Calculated properties

HgSnS (P3m1), (11-20) surface, 9.9 Å film by HSE06 → computed minimum direct band gap 1.681 eV
tetragonal W2Pd12InGa (I4/mmm, tetragonal) by PET-OMat-S (machine-learned potential) → bulk modulus B 169 GPa
Sc8In2AlGa (Imm2) by SG4 (remark: doubtful: it includes the strain energy of another functional's geometry) → E_form -0.42 eV per atom
monoclinic Ge6Si5C3 (Cm, monoclinic) by LDA → density of states N(E) averaged over approximately E_F ± 0.4 eV 0.068 states/eV per atom
tetragonal Y4ZnSe3 (I4/mmm, tetragonal), neutral yttrium-site vacancy (V_{Y}) (next to 5 Se and 1 Zn), pure-element reservoirs, 32-atom supercell by MACE-MPA-0 (machine-learned potential) → formation enthalpy 1.96 eV
Lu2ScAlO6 (R3), Zr substituting for Sc, 1 in 4 by HSE06 → lattice parameter a 5.331 Å, c lattice constant 15.53 Å, average distance from the dopant site to its 6 nearest neighbors 2.157 Å, relative change in volume per atom 0.108 %
orthorhombic RuCo5Al6 (Cmmm, orthorhombic) by PBEsol+SOC → density of states N(E) averaged over approximately E_F ± 0.4 eV 0.367 states/eV per atom
tetragonal CoNiCu3 (I4mm, tetragonal) by EAM (force field) → bulk modulus B 137 GPa
rock-salt ScSe (Fm-3m), (110) surface, 21.0 Å film by PET-MAD-S 1.6 (machine-learned potential) → surface formation energy 0.94 J m⁻²
monoclinic Sc10Sb3As5Se2 (Pm, monoclinic) by HSE06 → density of states N(E) averaged over approximately E_F ± 0.4 eV 0.223 states/eV per atom, ΔE_mix vs. I4/m Sc5Sb4Se and I4/m Sc5As4Se 26.23 meV atom⁻¹
(100)-oriented tetragonal V8Au surface (I4/mmm, tetragonal), film thickness 17.7 Å by HSE06 (remark: doubtful: a missing or small moment may come from starting with too little spin, or none) → density of states N(E) averaged over approximately E_F ± 0.2 eV 0.802 states/eV per atom
Mo2C, (11-20)-cut slab, thickness ~10 Å, Ti replacing the outermost Mo atoms by r²SCAN → density of states N(E) averaged over approximately E_F ± 0.2 eV 0.588 states/eV per atom, spin polarization near E_F -1.11 %, max. atomic spin moment m_s 0.283 μB
Ru2CoAl2 (I4/mmm), (101) surface, 9.0 Å film by PBEsol → surface formation energy 2.75 J m⁻²
(110)-oriented tetragonal TiTaNbRu3 surface (P4mm, tetragonal), film thickness 8.6 Å by vdW-DF2 → WF 4.39 eV
(100)-oriented orthorhombic YAgSi surface (Pnma, orthorhombic), film thickness 14.1 Å by PBEsol → WF 2.42 eV
orthorhombic Cs4Au2AsBi (Amm2, orthorhombic), neutral lithium interstitial (Li_{i}), pure-element reservoirs, 32-atom supercell by AM05 (remark: doubtful: it includes the strain energy of another functional's geometry) → formation enthalpy 0.85 eV